Simulation summary

Within r2SCAN, lanthanum molybdenum oxide (LaMoO3) [No. 167] is found to have a density of 7.16 g/cm3, an E_compound − E_competing phases of 98 meV/atom and a crystal binding energy relative to isolated atoms of 6.40 eV/atom.

alpha-B2O3 [P3121] was studied in r2SCAN, where its density equals 2.53 g/cm3, its E_compound − E_competing phases equals -1925 meV/atom and its crystal binding energy relative to isolated atoms equals 6.72 eV/atom. Experimentally, it has a density of 2.56 g/cm³ (B2O3-I (hexagonal)) and a cohesive energy of 6.4718 eV per atom (hexagonal, 0 K).